Formula	Case	Theory	⁶⁹Ga quadrupole coupling constant [MHz]	Atomic spin population (Voronoi partitioning) [electrons]
GaN	iron incorporated on the gallium sublattice neighboring interstitial hydrogen (Fe(Ga)–H(i)), charge 0, spin 2, about Cs symmetry, nucleus: Ga with 4 N at 1.93 to 1.95 Å, 3.24 Å from the atom with the most spin, mean of 2 alike	PBEsol on HSE06 geometries	-3.00	0.013